DFT results

reaction Ru(tmm)* + O* → Ru(CH2C(CH)CH2)* + OH* on Ru(10-15), tmm: trimethylenemethane by r2SCAN+rVV10//rev-vdW-DF2 (remark: the same calculation in rev-vdW-DF2 missed its lab check) -> activation barrier with respect to the separately adsorbed reactants 1.84 eV